Computed values

Crystal  Case  Theory  Remark  Result
hydroxylated α-Al2O3(0001) surface with 15.3 bridging OH groups per nm²  band of the bend of OH bonded to two Al and Hf (the lower in wavenumber of 2 such; 2 modes per cell) at the reacting site after the step O-H* + HfCl4 → O-HfCl3* + HCl, 1.4 nm² cell  r2SCAN+rVV10  not checked against measurements; the product may have lower forms  infrared intensity (per cell, field normal to the surface) 11 km/mol
pristine Mo(110)  ordered monolayer of the carboxylic acid C13H23F3O2 (R-COOH → RCOO* + ½ H2, R = 12,12,12-trifluorododecyl), 3.58 molecules per nm², 1 per cell  optB88-vdW on rev-vdW-DF2 geometries  not checked against measurements; a carboxylate has bent over, and binds through its carbon too  reaction energy per molecule (from the uncoated surface and the gas, negative if favourable) -3.84 eV
rutile titania  Si(i) defect  r2SCAN with HSE06 band edges + a polaron self-interaction correction  a lower state may be missing; the host's gap is unsure  transition level above valence band (+4/+3) 3.19 eV; transition level below conduction band (+4/+3) 0.19 eV
non-crystalline Si3N4 with 4.3 surface NH2 and 4.3 surface NH per square nanometer  reaction N-H* + HfCp(NMe2)3 → N-Hf(C5H5)(NMe2)2* + HNMe2 (HfCp(NMe2)3 = (cyclopentadienyl)tris(dimethylamido)hafnium) at a full inhibitor layer of 2,2,6,6-tetramethyl-3,5-heptanedione (enol) (bound by Hthd + NH2* → C11H19O2* + NH3; 1.7 per nm²), 1.16 nm² cell  HSE06-D3(BJ)//r2SCAN+rVV10  not checked against measurements; from a constrained structure, not a true saddle; its edge-sharing tetrahedra may be unusually reactive; one patch of a glass that a learned potential made; the slab has a lower form  transition-state energy (relative to the separated reactants) 6.61 eV; activation barrier (from the adsorbed state) 7.36 eV; shift of the transition-state energy by the inhibitor (inhibited less uninhibited surface, each at its best site) 7.20 eV
rearranged form of α-cristobalite SiO2(101) with NH2, after replacing 2.5 NH2 per nm² by Cl  reaction NH2(surface) + 1/2 Cl2(g) → Cl(surface) + 1/2 N2(g) + H2(g), 1.63 nm² cell  HSE06//r2SCAN+rVV10  not checked against measurements; the surface is metastable, as it has a lower form  mean reaction energy (from zero up to this coverage) -0.16 eV
clean Si(001)-2×1, with its top layer of Ge  reaction S (adatom) + Ge (top layer) → S (top layer) + Ge (adatom) (incorporation of an adatom), 2.36 nm² cell  r2SCAN+rVV10  -  mean length of the S atom's bonds to the host (as an adatom) 2.27 Å; mean length of the S atom's bonds to the host (in the top layer) 2.38 Å
the reaction cyclo[C(CH2CH2)CHCHCHCHCH]* + O* → cyclo[C(CHCH2)CHCHCHCHCH]* + OH* on Ru(10-15)  -  harmonic transition-state theory on r2SCAN+rVV10//rev-vdW-DF2  the same calculation in rev-vdW-DF2 missed its lab check on barriers; a lower path, on which other bonds change too, may exist  log10 of the forward rate constant in s⁻¹ (200 °C, per site at unit coverages) -1.6; log10 of the forward rate constant in s⁻¹ (300 °C, per site at unit coverages) 0.9; log10 of the forward rate constant in s⁻¹ (400 °C, per site at unit coverages) 2.7; log10 of the backward rate constant in s⁻¹ (300 °C, per site at unit coverages) -3.2
Si substituting for Co at the coincidence interface of B20 CoSi(001) with two sheets of graphene  one antisite atom per 0.77 nm², matched at 4:15 surface cells, rotated by 15°, graphene strained by 0.8% and -3%  RPBE+D4  not checked against measurements; an idealized interface, with no sites tried inside the graphene; the interface was relaxed in a higher electronic state  segregation energy from a substitutional site in bulk CoSi (negative if bound) (most stable site) -2.39 eV
a shorted capacitor of tetragonal (P4mm) KNbO3 (001) between RuO2-ended SrRuO3(001) electrodes  17 cation planes thick, ending in KO, cubic perovskite SrRuO3 strained to fit the film, abrupt single-domain model  HSE06 band edges on the r2SCAN+rVV10 line-up  this method missed its lab check; sensitive to spin  electron barrier (interface that the polarization points away from) 1.43 eV; electron barrier (interface that the polarization points toward) 0.56 eV; hole barrier (interface that the polarization points away from) 1.48 eV; hole barrier (interface that the polarization points toward) 2.34 eV
amorphous In-Zn mixed oxide with a molar In-to-Zn ratio of 1:1  O vacancy (charge +1; the missing O was bonded to 1 In and 2 Zn; nearest metals Zn at 1.7 Å, Zn at 1.9 Å, In at 2.4 Å, In at 3.4 Å and Zn at 3.6 Å)  LAK on r2SCAN geometries  not checked against measurements; a learned potential made the glass; it may ionize in a larger cell; this form is never the stable one in HSE06  standard deviation of the whole ESR pattern from In, Ga and H hyperfine splittings 14.0 mT; standard deviation of the whole ESR pattern from In, Ga and H hyperfine splittings (without the nucleus that adds most) 10.8 mT; participation ratio of the spin (as a share of a cell of about 160 atoms) 0.053
(001)-oriented polar orthorhombic HfO2 (space group Pca2_1) between short-circuited titanium-terminated TiN(111) electrodes  6 cation planes thick, rock-salt TiN strained to fit the film, abrupt single-domain model, polarization counted from cubic fluorite  r2SCAN+rVV10  not checked against measurements  lower principal strain of the electrode to fit the film (positive if tensile) 0.7 %; higher principal strain of the electrode to fit the film (positive if tensile) 1.0 %
amorphous In-Ga oxide (In:Ga = 1:1)  In atom (bonded to 5 O; 2.97 Å from the defect) at interstitial H (charge +1; as a hydroxyl; nearest metals Ga at 2.4 Å, In at 2.6 Å, Ga at 2.9 Å, In at 3.0 Å and In at 3.2 Å)  r²SCAN  such values missed their lab check, which had only other elements; a learned potential made the glass  quadrupole coupling C_Q of ¹¹⁵In 240 MHz; field-gradient asymmetry η 0.82